Simulation summary

[DFT (r2SCAN)] TaNbRhIr in I-4m2: bare Drude plasma energy = 6.93 eV, smallest eigenvalue of the unscreened plasma frequency tensor = 5.71 eV, position of the lowest plasmon resonance = 13.35 eV, solar-weighted absorptance of an optically thick sample = 36 %, fraction of daylight transmitted by a 10-nm-thick film = 13 %, bandwidth of hyperbolic dispersion = 0.00 eV
[r2SCAN+rVV10] Pt2S6Sb in C2/m: bare Drude plasma energy = 1.26 eV, smallest eigenvalue of the unscreened plasma frequency tensor = 0.67 eV, position of the lowest plasmon resonance = 20.71 eV, solar-weighted absorptance of an optically thick sample = 63 %, fraction of daylight transmitted by a 10-nm-thick film = 37 %, bandwidth of hyperbolic dispersion = 0.00 eV
[DFT (r2SCAN)] BiC2Ti4Zn in P-6m2: bare Drude plasma energy = 3.80 eV, smallest eigenvalue of the unscreened plasma frequency tensor = 1.96 eV, position of the lowest plasmon resonance = 15.52 eV, plasmonic FOM (−Re ε/Im ε) at 633 nm = 0.07, solar-weighted absorptance of an optically thick sample = 42 %, fraction of daylight transmitted by a 10-nm-thick film = 29 %
[DFT (r2SCAN)] Pd2Pt5Zr in I4/mmm: bare Drude plasma energy = 4.01 eV, smallest eigenvalue of the unscreened plasma frequency tensor = 2.95 eV, plasmonic FOM (−Re ε/Im ε) at 633 nm = 0.45, solar-weighted absorptance of an optically thick sample = 33 %, fraction of daylight transmitted by a 10-nm-thick film = 18 %, bandwidth of hyperbolic dispersion = 0.00 eV
[DFT (r2SCAN)] Co3Ta in R-3m: bare Drude plasma energy = 2.87 eV, smallest eigenvalue of the unscreened plasma frequency tensor = 2.67 eV, position of the lowest plasmon resonance = 10.91 eV, solar-weighted absorptance of an optically thick sample = 41 %, fraction of daylight transmitted by a 10-nm-thick film = 10 %, bandwidth of hyperbolic dispersion = 0.00 eV
[DFT (r2SCAN)] Au2In3Mg8 in Cmmm: bare Drude plasma energy = 5.32 eV, smallest eigenvalue of the unscreened plasma frequency tensor = 4.78 eV, position of the lowest plasmon resonance = 10.42 eV, plasmonic FOM (−Re ε/Im ε) at 633 nm = 0.99, solar-weighted absorptance of an optically thick sample = 26 %, fraction of daylight transmitted by a 10-nm-thick film = 26 %
[DFT (r2SCAN)] AsBi2Hf4Sb in P-3m1: bare Drude plasma energy = 2.36 eV, smallest eigenvalue of the unscreened plasma frequency tensor = 1.97 eV, position of the lowest plasmon resonance = 17.74 eV, solar-weighted absorptance of an optically thick sample = 48 %, fraction of daylight transmitted by a 10-nm-thick film = 29 %, bandwidth of hyperbolic dispersion = 0.00 eV
[DFT (r2SCAN)] Ca2Rh5B2Sb in P4/mbm: bare Drude plasma energy = 2.83 eV, smallest eigenvalue of the unscreened plasma frequency tensor = 2.56 eV, position of the lowest plasmon resonance = 12.73 eV, solar-weighted absorptance of an optically thick sample = 49 %, fraction of daylight transmitted by a 10-nm-thick film = 26 %, bandwidth of hyperbolic dispersion = 0.00 eV
[DFT (r2SCAN)] CuGa4Rh in I4_1/amd: bare Drude plasma energy = 6.88 eV, smallest eigenvalue of the unscreened plasma frequency tensor = 6.61 eV, position of the lowest plasmon resonance = 14.97 eV, plasmonic FOM (−Re ε/Im ε) at 633 nm = 1.1, solar-weighted absorptance of an optically thick sample = 25 %, fraction of daylight transmitted by a 10-nm-thick film = 32 %
[r2SCAN+rVV10] Sr2LaSe3 in P-3m1: bare Drude plasma energy = 2.79 eV, smallest eigenvalue of the unscreened plasma frequency tensor = 1.28 eV, position of the lowest plasmon resonance = 1.37 eV, onset of interband transitions = 0.71 eV, transparency window width above the plasmon energy = 0.15 eV, solar-weighted absorptance of an optically thick sample = 72 %
[DFT (r2SCAN)] Ag2Au2Zn3 in C2/m: bare Drude plasma energy = 7.84 eV, smallest eigenvalue of the unscreened plasma frequency tensor = 7.52 eV, plasmonic FOM (−Re ε/Im ε) at 633 nm = 1.4, solar-weighted absorptance of an optically thick sample = 18 %, fraction of daylight transmitted by a 10-nm-thick film = 28 %, bandwidth of hyperbolic dispersion = 0.00 eV
[DFT (r2SCAN)] In7La3Ni4 in C2/m: bare Drude plasma energy = 2.96 eV, smallest eigenvalue of the unscreened plasma frequency tensor = 2.23 eV, position of the lowest plasmon resonance = 12.25 eV, plasmonic FOM (−Re ε/Im ε) at 633 nm = 0.33, solar-weighted absorptance of an optically thick sample = 39 %, fraction of daylight transmitted by a 10-nm-thick film = 28 %